interstitial C near the interface of SiO2 on 4H-SiC(11-20), 0.9 Å into the amorphous SiO2 from interface 1, bonded to 1 C + 1 O at charge +2, bonded to 1 O at charge -2
functional: TASK
remark: one site in one model; shallow levels aren't counted; includes a wider rearrangement of the stack; the defect moves or rebonds away from this site; its depth differs with its charge
stable charge with the Fermi level at the VBM of 4H-SiC: 2 e
stable charge with the Fermi level at the CBM of 4H-SiC: -2 e

amorphous SiO2 film surface with an areal OH density of 4.1/nm², reaction O-H* + MoO2Cl2 → O-MoO2Cl* + HCl at a full inhibitor layer of pinacolborane (bound by HBpin + H* → BC6H12O2* + H2; 2.8 per nm²), less one molecule per cell,, 1.45 nm² supercell, gas pressure 10 Pa
functional: transition-state theory on rev-vdW-DF2//r2SCAN+rVV10
remark: not checked against measurements; one patch of a glass that a learned potential made; the slab has a lower form; with estimated vibrations
Arrhenius activation energy of the reaction from the adsorbed state (400 °C): 0.57 eV
log10 of the rate constant of the reaction from the adsorbed state in s⁻¹ (400 °C): 7.5
log10 of the reverse rate constant in s⁻¹ (400 °C): 10.8
Arrhenius activation energy of desorption of the gaseous product (400 °C): 0.34 eV
log10 of the rate constant of desorption of the gaseous product in s⁻¹ (400 °C): 13.1
log10 of the reaction probability per collision (400 °C): -6.2

C2H2* dissociation into CHC* and H* on the Si-terminated C49-TiSi2(021) surface (a < c < b)
functional: harmonic transition-state theory on optB88-vdW//rev-vdW-DF2
remark: the same calculation in rev-vdW-DF2 missed its lab check on barriers
log10 of the forward rate constant in s⁻¹ (200 °C): 8.8
log10 of the forward rate constant in s⁻¹ (300 °C): 9.6
log10 of the forward rate constant in s⁻¹ (400 °C): 10.1
log10 of the backward rate constant in s⁻¹ (300 °C, per site at unit coverages): 9.2
log10 of the reaction probability per collision from the gas (300 °C): 0.0

glassy AlF3, reaction Al* + 3 F* + 2 Al(CH3)3(g) → Al vacancy + 3 AlF(CH3)2(g) at a top Al atom (originally bonded to 5 F), cell area 1.39 nm²
functional: r2SCAN+rVV10
remark: this method missed its lab check on which materials etch; one site of one small amorphous model
overall reaction energy per atom removed: 3.85 eV

surface reaction COOH_ads → CO_ads + OH_ads over Ru(0001)
functional: optB88-vdW//rev-vdW-DF2
remark: not checked against measurements
reaction energy (each species adsorbed separately): -0.85 eV

reduced-density amorphous InGaZnO4 (ρ = 4.75 g cm⁻³), O atom (bonded to 2 In, 1 Ga and 1 Zn at 1.89 to 2.40 Å), pristine, quenched model 1
functional: LAK on r2SCAN geometries
remark: such values missed their lab check; a learned potential made the glass
quadrupole coupling C_Q of ¹⁷O: -2.76 MHz

P42/nmc ZrO2 containing 6.25 cation% Si and non-compensating O vacancies on 3.12% of the O sublattice, relaxed lattice parameters and positions (zero stress), one Zr30Si2O62 SQS, no configurational averaging
functional: LDA
remark: the same calculation in r2SCAN+rVV10 missed its lab check
mean static permittivity (at fixed strain): 34.4
lowest principal static permittivity (at fixed strain): 28.4
middle principal static permittivity (at fixed strain): 33.0
highest principal static permittivity (at fixed strain): 42.0

bare TiN(100), octylphosphonic acid adsorbed, 1.78 nm² cell
functional: r2SCAN+rVV10
remark: not checked against measurements; crowded by its periodic images; the adsorbed molecule has all but reacted
molecular adsorption energy (negative if bound): -2.24 eV

SiH2 on Ni-terminated δ-Ni2Si(100), axes b < a < c
functional: r2SCAN+rVV10//rev-vdW-DF2
remark: the same calculation in rev-vdW-DF2 missed its lab check
formation energy (against SiH4(g) and H2(g)): -1.43 eV

silicon (100) surface in the 2×1 reconstruction with one hydrogen atom at each end of every dimer, etch step (*Si)2(*SiH)SiF + HF(g) + H2O(g) → (*Si)(*SiH)SiF2 + *SiH + H2O(g) (HF breaking the Si-Si back bond, with H2O as the proton's relay; biaxially strained by +2%), in-plane cell area of 1.23 nm²
functional: r2SCAN+rVV10
remark: the saddle covers only part of the step
change in the cell's outward dipole (at the transition state, from the surface before the step): 0.24 e Å
Hirshfeld charge of the reacting F atom (at the transition state): -0.16 e
Hirshfeld charge of the reacting O atom (at the transition state): -0.08 e

thermal ALD of Ir on Ir(111) from Ir(cod)Cp, then CH3CH(CH3)OH, doses: 10 Pa for 2 s then 100 Pa for 10 s, with 5 s purges, cod: 1,5-cyclooctadiene
functional: a mean-field microkinetic model on optB88-vdW//rev-vdW-DF2 (worse than guessing on published processes)
remark: this model missed its lab check; the model has no sink for the precursor's carbon, so any that stays limits growth; no growth of Ir, with solid C favoured; that may be false, as this functional puts deposition too far uphill
net Ir growth per cycle (100 °C): 0.00 atoms/nm²
net Ir growth per cycle (200 °C): 0.00 atoms/nm²
net Ir growth per cycle (300 °C): 0.00 atoms/nm²
net Ir growth per cycle (400 °C): 0.00 atoms/nm²

bare cubic TaN(100), distorted, F atom (bonded to Mo; 3.4 Å above the adsorbate-free surface's top heavy atom) of intact adsorbed MoF6, coverage 0.65 per nm²
functional: r2SCAN ΔSCF on r2SCAN+rVV10 geometries
remark: its lab check passed, but had no case like this; the thin slab distorts; the surface is metastable, as it has a lower form; the slab is probably too thin, so it may be 0.4 eV off; at best metastable, as a reacted form is lower
core-level F 1s binding energy (from the Fermi level, calibrated to one measured line): 682.73 eV